DFT results

S-vacancy–2F complex near the interface of an amorphous HfO2 overlayer on monolayer WS2, z = 1.5 Å into the WS2 monolayer, with z = 0 at interface 1 by TASK (remark: one site in one model; includes a wider rearrangement of the stack; involves a charge at which the stack's own anions bond to each other; the same calculation in HSE06 missed its lab check) → transition level above valence band of monolayer WS2 (+2/0) 0.01 eV